Simulation summary

| Formula | Symmetry | Case | Theory | Remark | Result |
|---|---|---|---|---|---|
| the gas-phase dissociative electron attachment e⁻ + PH2(SiMe3) → PH2 + SiMe3⁻ | - | - | B2GP-PLYP-D3(BJ)//ωB97X-D3(BJ) | not checked against measurements | 0 K thermochemical limit for the reaction 2.39 eV |
| the reaction Rh(CH2CHCH2)3* → Rh(CH2CHCH2)2(CH2CHCH)* + H* on Rh(111) | - | - | optB88-vdW//rev-vdW-DF2 | this method puts whole depositions too far uphill | ΔE_rxn (species adsorbed separately) -2.21 eV |
| clean Si(001)-2×1 | - | band of the Si-O stretch of OH bonded to Si (mixed with the bend of OH bonded to Si; the lower in wavenumber of 2 such; one mode per cell) at the reacting site after the step H2O(g) → OH* + H* (at the two atoms of one dimer (bare Si and bare Si)), 2.4 nm² cell | r2SCAN+rVV10 | the product may have lower forms | ν̃_harm 797 cm⁻¹; harmonic band position after H → D exchange 625 cm⁻¹ |
| gas-phase dissociative electron attachment e⁻ + Mo(vinyl)F5 → MoF5⁻ + C2H3 | - | - | r2SCAN-D4//ωB97X-D3(BJ) | not checked against measurements | 0 K thermochemical limit for the reaction -1.30 eV |
| Ti | P63/mmc | Co interstitial defect | optB86b-vdW on r2SCAN geometries | not checked against measurements | dissolution energy of Co, referenced to bulk Co 0.97 eV |
| vacuum-separated ZrO2 (100) slab containing 3 cation layers and constructed from the monoclinic structure (space group P21/c) | - | before adsorption | one-shot HSE06 on r2SCAN+rVV10 orbitals and geometries | not checked against measurements; the k-mesh can miss a band edge | bulk-referenced EA on the higher-vacuum-level side of the slab 3.35 eV; electron affinity (EA) based on the bulk conduction band edge, on the side where the vacuum level is lower 2.17 eV |
| Pt | Fm-3m | ruthenium replacing platinum at the intrinsic stacking fault on the (111) plane | DFT-r2SCAN | not checked against measurements | segregation energy at the site closest to the fault plane (negative = bound) -0.003 eV; segregation energy at the lowest-energy site near the fault (negative = bound) -0.023 eV |
| am-InGaZnO4 | - | O atom (neighbours Ga at 1.83 Å (which has 4 O), Zn at 2.02 Å (5 O), In at 2.06 Å (5 O)), defect-free, melt-quenched sample 5 | LAK ΔSCF on r2SCAN geometries | not checked against measurements; a learned potential made the glass | O 1s binding energy relative to the average for oxygen in the defect-free film -0.47 eV |